{"formula": "orthorhombic Ca4Ni4AlCd", "sg": "Pmmm", "xc": "PET-OMat-S (machine-learned potential)", "lowest optical phonon at the zone centre (negative if imaginary) [cm⁻¹]": 65.52}
{"formula": "rhombohedral Cd4SnS5", "sg": "R-3m", "xc": "MACE-MPA-0 (machine-learned potential)", "lowest optical phonon at the zone centre (negative if imaginary) [cm⁻¹]": 42.64}
{"formula": "tetragonal CdB2O4 (cadmium metaborate)", "sg": "I4/m", "xc": "MACE-MPA-0 (machine-learned potential)", "lowest optical phonon at the zone centre (negative if imaginary) [cm⁻¹]": 85.99}
{"formula": "orthorhombic CH2ClI", "sg": "Pna2_1", "case": "at a pressure of 4 GPa", "xc": "PET-MAD-S 1.6+D3(BJ) (machine-learned potential)", "lowest optical phonon at the zone centre (negative if imaginary) [cm⁻¹]": 15.22}